Simulation summary

crystal & case & theory & remark & result \\
\hline
a-In–Ga–Zn–O with cation ratio In:Ga:Zn = 4:1:1 & O atom (neighbours Zn at 1.90 Å (which has 4 O), Zn at 1.94 Å (4 O), In at 2.07 Å (5 O)), non-defective cell, melt-quench realization 6, spectrum broadened by 1 eV, photon energies calibrated using the experimental ZnO peak & LAK with a full core hole on r2SCAN geometries & such values missed their lab check; a learned potential made the glass & O K-edge absorption threshold (taken at a cross-section of 0.25 Mb) 531.25 eV; centroid energy of the O K-edge absorption spectrum between 528 and 548 eV 538.48 eV; photon energy of the 1st of 3 absorption maxima at the oxygen K edge 534.2 eV; energy position of oxygen K-edge XANES peak 2 of 3 537.3 eV; O K-edge absorption peak energy (3rd of 3 peaks) 544.8 eV \\
F-decorated (11-22)[1-100] symmetric tilt grain boundary in hcp Ru & replacing Ru, 1.06 solute atoms per nm² & r²SCAN & - & d_min(F-Ru) 2.10 Å; net Bader charge of the F solute atom -0.70 e; GB expansion along the plane normal, referenced to the clean GB -0.01 Å \\
InGaZnO4 (amorphous, 6.9 surface OH per nm²) & In atom (in ClHInO; bonded to O and Cl, and to 3 O of the surface) of the adsorbed product of the step O-InCl2* + H2O → O-InCl(OH)* + HCl (earlier: InCl3 monomer binds at O-H and loses Cl as HCl), coverage = 0.86/nm2 & r2SCAN ΔSCF on r2SCAN+rVV10 geometries & not checked against measurements; one small patch, and a learned potential made the glass; the surface is metastable, as it has a lower form; the product may have lower forms & ΔE_B(In 3d5/2) relative to In bound to 3 Cl in InCl3(g) -3.39 eV; In 3d5/2 initial-state shift vs. In bound to 3 Cl in InCl3(g) -2.17 eV; screening contribution to the In 3d5/2 binding energy shift with respect to In bound to 3 Cl atoms in gaseous InCl3 -1.22 eV \\
an α-In2Se3-type monolayer of Al2SeTe2 (Se-Al-Te-Al-Te from the bottom) & the polar form is the one with its fourfold metal below, in a form with sixfold metals and the middle anion centred (AbCaB), on its own relaxed lattice & r2SCAN+rVV10 & not checked against measurements & energy difference ΔE with respect to the polar phase 183.99 meV per 5-atom cell \\